First-principles data

PBEsol gives the (001) surface of Hf4PdAg (space group P4/mmm) a surface energy of 1.57 J/m2. r2SCAN gives the Zn3GaO3N (01-11) surface (space group P3m1, No. 156) a surface energy of 1.71 J/m2. r2SCAN predicts that the (011) surface of MgIn2S4 (space group Imma) (remark: may be polar) has a surface energy of 1.04 J/m2. r2SCAN gives the ordered Ba3.75Sr0.25OF6 (22-1) surface (space group Cm, No. 8) a surface energy of 0.45 J/m2. r²SCAN+U+rVV10 predicts that the (101) facet of NiO(OH) (space group Cm, No. 8) (remark: may be polar) has a surface energy of 0.84 J/m2. r2SCAN predicts that the (01-2) facet of Ca16Ge15O46(CO2) (space group P-1, No. 2) has a surface energy of 0.96 J/m2. r²SCAN+rVV10 predicts that the BaNd2S4 (100) surface (space group I-42d, No. 122) (another cut) (remark: perhaps lowered by a distortion) has a surface energy of 0.87 J/m2. r2SCAN gives the Zr2TiRh3 (110) surface (space group Immm, No. 71) a surface energy of 1.98 J/m2. r2SCAN predicts that the W2OsB2 (221) surface (space group Pnnm, No. 58) has a surface energy of 2.54 J/m2. r2SCAN predicts that the Zr2Ge (001) surface (space group I4/mcm, No. 140) has a surface energy of 2.01 J/m2. r²SCAN+rVV10 predicts that the L-SbOF (001) surface has a surface energy of 0.25 J/m2. r2SCAN gives the Eu2VO4 (110) surface (space group I4/mmm, No. 139) a surface energy of 1.20 J/m2. r2SCAN gives the (011) surface of BaSr2RhO5 (space group Immm) a surface energy of 0.91 J/m2. r2SCAN gives the K2CO3 (0001) surface (space group P63/mmc, No. 194) (remark: may be polar) a surface energy of 0.64 J/m2. r2SCAN predicts that the Ra5Ta4O15 (0001) surface (space group P-3m1, No. 164) has a surface energy of 0.58 J/m2. r2SCAN gives the half-Heusler ZrCoSb (210) surface (no spin) a surface energy of 2.03 J/m2.